r2SCAN predicts that NdCuO<sub>2</sub> (#166) has a phonon cutoff frequency of 722 cm-1 and a highest LO phonon frequency at Γ of 710 cm-1.
r2SCAN gives MgPa4O10 (I4/m) (remark: may be too low, without LO-TO splitting) a phonon cutoff frequency of 532 cm-1.
r2SCAN+U gives Sr<sub>4</sub>NiO<sub>6</sub> (#167) a phonon cutoff frequency of 552 cm-1, a highest LO phonon frequency at Γ of 552 cm-1, a phonon band center of 290 cm-1, a Debye temperature θ<sub>D</sub> from the average phonon frequency of 557 K, a width of the widest forbidden frequency range between phonon bands of 25 cm-1 and a ZPE of 54.0 meV/atom.
r2SCAN+U gives lanthanum chromate(V) (P2₁/c, #14) a phonon cutoff frequency of 932 cm-1, a highest LO phonon frequency at Γ of 908 cm-1, a phonon band center of 359 cm-1, a Debye temperature θ<sub>D</sub> from the average phonon frequency of 689 K, a width of the widest forbidden frequency range between phonon bands of 213 cm-1 and a ZPE of 66.8 meV/atom.
r2SCAN gives La<sub>2</sub>P<sub>4</sub>O<sub>13</sub> (#15) a phonon cutoff frequency of 1284 cm-1, a highest LO phonon frequency at Γ of 1284 cm-1, a phonon band center of 498 cm-1, a Debye temperature θ<sub>D</sub> from the average phonon frequency of 956 K, a width of the widest forbidden frequency range between phonon bands of 148 cm-1 and a ZPE of 92.7 meV/atom.
r2SCAN+U predicts that MnPtO4 (Cmmm) (remark: has imaginary modes; may be too low, without LO-TO splitting) has a phonon cutoff frequency of 748 cm-1.
r2SCAN+rVV10 gives AgInTe2 (P-4m2) (remark: may be too low, without LO-TO splitting) a phonon cutoff frequency of 188 cm-1.
r2SCAN+rVV10 predicts that Mg<sub>2</sub>CdSe<sub>3</sub> (#9) has a phonon cutoff frequency of 327 cm-1, a highest LO phonon frequency at Γ of 327 cm-1, a phonon band center of 170 cm-1, a Debye temperature θ<sub>D</sub> from the average phonon frequency of 326 K, a width of the widest forbidden frequency range between phonon bands of 83 cm-1 and a ZPE of 31.6 meV/atom.
r2SCAN+rVV10 predicts that KTbGeS4 (P21) has a phonon cutoff frequency of 447 cm-1, a highest LO phonon frequency at Γ of 447 cm-1, a phonon band center of 196 cm-1, a Debye temperature θ<sub>D</sub> from the average phonon frequency of 375 K, a width of the widest forbidden frequency range between phonon bands of 87 cm-1 and a ZPE of 36.4 meV/atom.
r2SCAN+rVV10 gives CaSb<sub>2</sub>Te<sub>4</sub> (#166) a phonon cutoff frequency of 226 cm-1, a highest LO phonon frequency at Γ of 226 cm-1, a phonon band center of 101 cm-1, a Debye temperature θ<sub>D</sub> from the average phonon frequency of 194 K, a width of the widest forbidden frequency range between phonon bands of 0 cm-1 and a ZPE of 18.8 meV/atom.
r2SCAN gives PdSO<sub>4</sub> (#84) a phonon cutoff frequency of 1164 cm-1, a phonon band center of 502 cm-1, a Debye temperature θ<sub>D</sub> from the average phonon frequency of 963 K, a width of the widest forbidden frequency range between phonon bands of 285 cm-1, a ZPE of 93.4 meV/atom and a constant-volume specific heat capacity at 298 K of 0.471 J g⁻¹ K⁻¹.
r2SCAN+rVV10 predicts that Ba2GaAsO (P21/m) (remark: may be too low, without LO-TO splitting) has a phonon cutoff frequency of 530 cm-1.